Computed values

## K2Fe2O(BO3)2 (space group P321)
r2SCAN+U results
conduction-band density-of-states effective mass: 28 mₑ
effective conduction band density of states (300 K): 3.8e+21 cm⁻³
energy offset of the next same-spin conduction band: 0.00 eV
E_CBM(opposite spin) − E_CBM: 0.01 eV
hole effective mass mp*: 12 mₑ
hole density-of-states effective mass: 8.9 mₑ

## Ti2ZnIn (space group P4/mmm)
r2SCAN meta-GGA results
average QTAIM atomic volume of Ti: 13.2 Å^3
average QTAIM atomic volume of Zn: 19.1 Å^3
average QTAIM atomic volume of In: 23.9 Å^3

## NaGeBr3 (space group R3c)
r2SCAN+rVV10 results
electron effective mass: 0.68 mₑ

## AgIrF6 (space group I-4m2)
r2SCAN meta-GGA results
unsigned on-site spin magnetic moment (Ir, w/ SOC): 0.81 Bohr magnetons

## W2Mo9 (space group C2/m)
r2SCAN meta-GGA results
DOS at the Fermi level (SOC included): 0.51 per eV per atom

## Ho2Cu2O2SeS (space group P4mm)
r2SCAN meta-GGA results
electron effective mass: 0.34 mₑ

## C12H21NO2 (space group Cc)
r2SCAN+rVV10 results
electric field gradient Vzz at N: -7.92 ×10²¹ V/m²
asymmetry parameter η of the N EFG tensor: 0.03
magnitude of CQ(N): 3.92 MHz
highest N NQR frequency: 2.97 MHz

## KLiZn2O3 (space group P42/mnm)
r2SCAN + spin-orbit coupling results
SOC-induced valence-band spin splitting: 0.00 meV
spin-splitting coefficient αVB: 0.00 eV Å
conduction band spin-splitting energy: 0.00 meV
spin-splitting parameter α of the conduction band: 0.00 eV Å